Calculated properties

1. HgAg2GeS4 (Pc, monoclinic): r²SCAN (remark: signs depend on the cell's orientation) d11 coefficient for second-harmonic generation -54.8 pm/V, d32 coefficient for second-harmonic generation -42.4 pm/V, d31 coefficient for second-harmonic generation 33.7 pm/V, d12 coefficient for second-harmonic generation 20.0 pm/V, d13 coefficient for second-harmonic generation 15.1 pm/V, d33 coefficient for second-harmonic generation 1.80 pm/V
2. Fe2LaP2 (I4/mmm, tetragonal): r²SCAN (remark: In frozen waves, with the same functional and other k-points, the mode nearest to the one at 173 cm⁻¹ lies at 202, so that frequency is doubtful) dω/dP of the highest-frequency phonon 5.7 cm-1/GPa, Grüneisen parameter γi of the highest-wavenumber mode 1.52, smallest Gruneisen parameter of phonon modes at 50 cm-1 and above 0.66, bulk modulus (K) 94 GPa
3. WN (Pm-3m, cubic): r²SCAN scattering efficiency of the strongest Raman line 0 ×10⁻⁹ per cm per sr, total Raman efficiency S_tot 0 ×10⁻⁹ per cm per sr
4. CrInMgO4 (P4_122, tetragonal): r2SCAN+U and HSE06 elastic stiffness constant C11 283 GPa, elastic stiffness constant C12 95.7 GPa, elastic stiffness constant C13 154 GPa, elastic stiffness constant C33 222 GPa, elastic stiffness constant C44 95.7 GPa, elastic stiffness constant C66 37.9 GPa
5. Bi2GeSe4 (R-3m, rhombohedral): r2SCAN+rVV10 centroid of the Bi-projected phonon DOS 74 cm-1, centroid of the Ge-projected phonon DOS 82 cm-1, centroid of the Se-projected phonon DOS 120 cm-1
6. HfNbP3O12 (R3c, rhombohedral): r²SCAN electronic dielectric constant 3.09, vibrational part of the static dielectric constant 7.15, index of refraction (n) 1.76, birefringence magnitude 0.033, optical reflectivity at photon energies below Eg 0.075, αe 24.6 Å³ per formula unit
7. Sc2O2Se (P63/mmc): r²SCAN volume per atom 14 Å3/atom
8. SrUO4 (R-3m), at 300 K: r²SCAN κL,a 8.2 W/m-K, κL along b 8.2 W/m-K, κL along c 8.0 W/m-K
9. Sr2ZnSbN (P21/m): r2SCAN+rVV10 ω_max 657 cm-1, maximum ωLO(Γ) 657 cm-1, centroid of the phonon DOS 176 cm-1, Debye temp. (from avg. phonon frequency) 337 K, largest gap in the vibrational density of states (VDOS) 258 cm-1, zero-point vibrational energy (ZPVE) 32.7 meV atom⁻¹
10. AlScZnO4 (Imma, orthorhombic), at 300 K: r²SCAN κL ∥ a (within one 100 nm grain) 8.0 W/m-K, single-grain lattice thermal conductivity κl (b axis, 100 nm grain) 8.6 W/m-K, κL ∥ c (within one 100 nm grain) 7.6 W/m-K
11. SrVF6 (P-1): r2SCAN+U first-neighbor distance r(V–F) 1.81 Å, first-neighbor distance r(Sr–F) 2.64 Å
12. LaV3O9 (P21/m), electrons: r2SCAN with spin–orbit coupling thermoelectric power at 900 K and a carrier density of 1e+18 cm⁻³ -803 μV/K, thermoelectric power at 900 K and a carrier density of 1e+19 cm⁻³ -605 μV/K, thermoelectric power at 900 K and a carrier density of 1e+20 cm⁻³ -406 μV/K, thermoelectric power at 900 K and a carrier density of 1e+21 cm⁻³ -207 μV/K
13. Zr(AsO4)F (C2/m), holes: r2SCAN with spin–orbit coupling (remark: The holes are so heavy that they may hop rather than move in bands, which the calculation assumes) thermoelectric power at 900 K and a carrier density of 1e+18 cm⁻³ 862 μV/K, thermoelectric power at 900 K and a carrier density of 1e+19 cm⁻³ 663 μV/K, thermoelectric power at 900 K and a carrier density of 1e+20 cm⁻³ 465 μV/K, thermoelectric power at 900 K and a carrier density of 1e+21 cm⁻³ 266 μV/K
14. KP (P2_12_12_1, orthorhombic): r2SCAN+rVV10 (remark: without LO-TO splitting) ω_max(Γ) 373 cm-1
15. ScBiSe3 (R3m, rhombohedral), conduction electrons: HSE06 with spin–orbit coupling thermoelectric power at 600 K and a carrier density of 1e+18 cm⁻³ -472 μV/K, thermoelectric power at 600 K and a carrier density of 1e+19 cm⁻³ -283 μV/K, thermoelectric power at 600 K and a carrier density of 1e+20 cm⁻³ -127 μV/K
16. ScTaIr2Sb2 (Pmn21): HSE electronic dielectric constant 13.9, index of refraction (n) 3.73, birefringence magnitude 0.006, optical reflectivity at photon energies below Eg 0.334, αe 23.6 Å³ per formula unit
17. BaNaP (P-62m, hexagonal): r2SCAN+rVV10 and r2SCAN (remark: signs depend on the cell's orientation) piezoelectric stress constant (e11) 0.03 C m⁻²
18. RhGaMgO4 (Imma, orthorhombic), at 600 K: r²SCAN median mean free path of heat-carrying phonons 74 nm, median group velocity of heat-carrying phonons 3.7 km s⁻¹, median relaxation time of heat-carrying phonons 18 ps
19. Ho2Si2O7 (Pnma), at 300 K: r²SCAN phonon thermal conductivity (κph) 5.6 W/m-K, isotope-pure lattice thermal conductivity (LTC) 5.6 W/m-K, phonon thermal conductivity for a grain size of 100 nm 3.3 W/m-K, lattice thermal diffusivity (D_lat) 2.5 mm²/s, constant-volume heat capacity 2.27 MJ/(m³ K), heat-capacity-weighted phonon–phonon linewidth in per cent of frequency 1.7
20. AlZnPS (R3m, rhombohedral): r²SCAN (remark: signs depend on the cell's orientation) electronic term of the EO tensor element r33 -1.37 pm/V, electronic term of the EO tensor element r22 1.07 pm/V, electronic term of the EO tensor element r51 0.90 pm/V, electronic term of the EO tensor element r13 0.91 pm/V
21. Sb4Te3 (R-3m, rhombohedral), at 300 K: r2SCAN+rVV10 (remark: metallic, and in good metals electrons carry most of the heat; the lattice part leaves out scattering by electrons, so may be too high) κL,a 2.0 W/m-K, κL along b 2.0 W/m-K
22. C14H10HgN6S2 (C2/c, monoclinic): r2SCAN+rVV10 average second-order on-site IFC of Hg atoms 108 N/m, average second-order on-site IFC of C atoms 802 N/m, average second-order on-site IFC of N atoms 599 N/m, average second-order on-site IFC of H atoms 230 N/m, average second-order on-site IFC of S atoms 219 N/m
23. AlPS4 (I222, orthorhombic): r²SCAN refractive index for light polarized along the a axis 2.181, refractive index for polarisation parallel to the b-axis 1.866, refractive index nc (E ∥ c) 1.940
24. NbO2 (C2/m): HSE06 with spin–orbit coupling carrier concentration n = p in the undoped material at 300 K 1.8e+17 per cm³, carrier concentration n = p in the undoped material at 600 K 1.4e+19 per cm³, carrier concentration n = p in the undoped material at 900 K 7.9e+19 per cm³
25. InTeO3F (P2_1/c, monoclinic), at 300 K: r2SCAN+rVV10 median vg (heat carriers, highest-κ direction) 1.6 km s⁻¹, median heat-carrier lifetime in the most thermally conductive direction 11 ps
26. ZnTiTeO6 (P-31c): r²SCAN low-frequency dielectric constant 22
27. AlBiSr3O6 (P2_1/c, monoclinic), at 600 K: r²SCAN frequency at 50% cumulative lattice thermal conductivity for 100 nm grains 65 cm-1, frequency at 90% cumulative lattice thermal conductivity for 100 nm grains 494 cm-1
28. r-BN (R3m), electrons: HSE06 with spin–orbit coupling thermoelectric power at 300 K and a carrier density of 1e+18 cm⁻³ -553 μV/K, thermoelectric power at 300 K and a carrier density of 1e+19 cm⁻³ -356 μV/K, thermoelectric power at 300 K and a carrier density of 1e+20 cm⁻³ -171 μV/K, thermoelectric power at 300 K and a carrier density of 1e+21 cm⁻³ -50 μV/K
29. CrO3 (Ama2): HSE electronic dielectric constant 3.78, index of refraction (n) 1.94, birefringence magnitude 0.383, optical reflectivity at photon energies below Eg 0.103, αe 6.30 Å³ per formula unit [observed: CrO3 (Ama2): refractive index 1.634 (film, at 193 nm)]
30. Mg2SeS (P3m1, trigonal): HSE electronic dielectric constant 4.00, index of refraction (n) 2.00, birefringence magnitude 0.020, optical reflectivity at photon energies below Eg 0.111, αe 11.7 Å³ per formula unit
31. NbCu3Se3S (R3m, rhombohedral): r²SCAN first-neighbor distance r(Cu–S) 2.32 Å, first-neighbor distance r(Nb–S) 2.32 Å, first-neighbor distance r(Nb–Se) 2.44 Å
32. BaO2 (C2/c, monoclinic): r²SCAN one-dimensional rms displacement of Ba atoms at 298 K 0.089 Å, one-dimensional rms displacement of O atoms at 298 K 0.121 Å